unsupported 5-cation-layer ZrO2 (110) slab cleaved from the monoclinic P21/c phase, adsorbate-free
functional: HSE06 on r²SCAN+rVV10 geometries
remark: not checked against measurements; the k-mesh can miss a band edge
electron affinity χ referenced to the bulk CBM on the side with the higher vacuum level: 1.60 eV
electron affinity measured from the bulk EC to the lower of the two surface vacuum levels: 1.57 eV